| compound | symmetry | system | theory | remark | zero phonon line (electron capture at charge 0) [eV] | relaxation energy (electron capture at charge 0) [eV] | mean phonon energy (electron capture at charge 0) [meV] | lower bound on the Huang Rhys factor (electron capture at charge 0) | classical barrier to nonradiative capture (electron capture at charge 0) [eV] | emission width at 300 K (electron capture at charge 0) [eV] |
|---|---|---|---|---|---|---|---|---|---|---|
| o-hafnium oxide | Pca21, orthorhombic | Sc substitutional on Hf | r2SCAN with HSE06 band edges + a polaron self-interaction correction | a charge may not be stable; this method missed its lab check on levels | 5.19 | 1.17 | 52 | 22.6 | 3.47 | 0.66 |